DFT results

Q: What does ωB97M-V//r²SCAN+rVV10 give for the etch step (*Si)GeCl3 + HF(g) → *SiH + GeCl3F(g) (HF breaking the last Ge-Si back bond) on Si(111) with one H on each top Si atom (1.15 nm² cell) (remark: not checked against measurements)?
A: The E_ads of the reactant prior to reaction (more negative = stronger binding) is -0.24 eV, the ΔE (separated reactants → separated products) is 0.35 eV, the ΔE from separated reactants to adsorbed products, prior to desorption is 0.05 eV and the desorption energy of the volatile product is 0.30 eV.